Calculated properties

A Sb atom (in C2H7NOSb; bonded to O and N, and to O of the surface) of the adsorbed product of the step O-Sb(NMe2)2* + H2O → O-Sb(NMe2)(OH)* + HNMe2 (earlier: Sb(NMe2)3 binds at O-H and loses NMe2 as HNMe2) on (101)-oriented α-cristobalite SiO<sub>2</sub> with a single-silanol surface concentration of 4.9 × 10¹⁴ cm⁻² (coverage 0.61 per nm²) was studied in r²SCAN ΔSCF on r²SCAN+rVV10 geometries (remark: its lab check passed, but had no case like this; its calibration, in a metal, may not carry over; the product may have lower forms; less sure, as electrons probably drifted into a level that the hole pulls down), where its BE(Sb 3d5/2) relative to E<sub>vac</sub> of the surface prior to adsorption (single-line experimental calibration) equals 536.56 eV.